PBEsol predicts that Cd2MnZnTe4 in Cm, no. 8 (uniaxially strained by +3% along [100], zero transverse strain) has a maximum local spin moment of 4.231 μ_B and a uniaxial stress σ (positive in tension) of 2.028 GPa.